When AmO2 in Fm-3m (+2.25% biaxial strain in the (001) plane) is calculated with PBEsol+SOC, the highest spin magnetic moment among all atomic sites is 4.872 μB and the maximum magnitude of the site-projected orbital moment is 1.668 μB. When orthorhombic cesium neptunium silver sulfide (CsNpAgS3) in Cmcm (biaxially strained by +1.2% in the (001) plane) is calculated with r2SCAN, the highest spin magnetic moment among all atomic sites is 3.177 μB.